Calculated properties

β-ZrF4 (-111) facet, ligand transfer F* + AlCl(CH3)2 → CH3* + AlFCl(CH3), which hands CH3 to a top Zr atom (originally bonded to 6 F), 1.80 nm² cell / HSE06-D3(BJ)//r2SCAN+rVV10 (remark: not checked against measurements) / relative energy of the most stable bound configuration found, referenced to the separated reactants: -1.59 eV / ΔE from the most strongly bound state found to the isolated products: 2.09 eV
alpha-AlF3 (01-12) slab with one surplus AlF3 formula unit on the surface, ligand transfer F* + Al(NMe2)3 → NMe2* + AlF(NMe2)2, which hands NMe2 to the added Al atom (originally bonded to 5 F), 1.92 nm² cell / r2SCAN+rVV10 (remark: not checked against measurements) / relative energy of the most stable bound configuration found, referenced to the separated reactants: -3.12 eV
fluorinated β-Ga2O3(010) with 11.6 F/nm², ligand transfer F* + TiCl4 → Cl* + TiFCl3, which hands Cl to a top Ga atom (originally bonded to 3 F and 2 O; already with 1 Cl in place of as many F), 1.37 nm² cell / rev-vdW-DF2//r2SCAN+rVV10 (remark: not checked against measurements; the surface is metastable, as it has a lower form) / relative energy of the most stable bound configuration found, referenced to the separated reactants: -1.56 eV
amorphous HfO2 with 6.7 F per nm², ligand transfer F* + AlCl(CH3)2 → CH3* + AlFCl(CH3), which hands CH3 to a top Hf atom (originally bonded to 5 F and 1 O), 1.19 nm² cell / HSE06-D3(BJ)//r2SCAN+rVV10 (remark: not checked against measurements; one patch of a glass that a learned potential made; the surface is metastable, as it has a lower form) / relative energy of the most stable bound configuration found, referenced to the separated reactants: -2.24 eV / ΔE from the most strongly bound state found to the isolated products: 2.57 eV